Task: estimate the DFT-r2SCAN result for BaCa3O4 (Pm-3m).
Answer: V/N 16 Å³/atom

Task: estimate the MACE-MPA-0 (machine-learned potential) result for YNiSiN (P4/nmm, No. 129).
Answer: formation energy -1.1 eV per atom

Q: What does DFT-r2SCAN give for C-site Br (Br_C) (site 2 of 3) in Ti8C5 (R-3m, No. 166) (1-in-10 replacement)?
A: The unit-cell edge length a is 6.257 Å, the c is 15.04 Å, the mean dopant–neighbour distance over the 6 closest atoms is 2.396 Å and the change in cell volume per atom is 5.798 %.

Task: estimate the SOGGA result for neutral F at an interstitial site (F_i) in In5GaP3As3 (Cm, No. 8) (36-atom host supercell).
Answer: theoretical E_gap (HOMO-LUMO) 0.000 eV

Task: estimate the HISS result for the (001) surface of Ag8Sn (I4/mmm) (8.1 Å film).
Answer: theoretical band gap 0.0 eV

Task: estimate the DFT-PBEsol result for a neutral Ag-on-Zr antisite defect (Ag_Zr) in ScZrIrAg (F-43m, No. 216) (32-atom host supercell).
Answer: near-Fermi-level density of states (DOS, window half-width ≈ 0.4 eV) 0.690 states/eV per atom

Task: estimate the r2SCAN+D3(BJ) result for a nanosheet of ordered Hf0.5Zr0.25Ti0.25Se2 (P2, No. 3) (layer count 2).
Answer: mean distance to the closest neighbouring atom 2.613 Å, distance between the outermost atomic planes 9.332 Å and average interlayer spacing 6.169 Å

Task: estimate the DFT-r2SCAN result for a neutral missing Te atom (v_Te) (site 1 of 2) in Y6Si2PTe3 (C2/m, No. 12) (36-atom host supercell).
Answer: mean outward NN displacement Δr around the defect -0.010 Å and maximum displacement of a host atom from its unrelaxed position 0.035 Å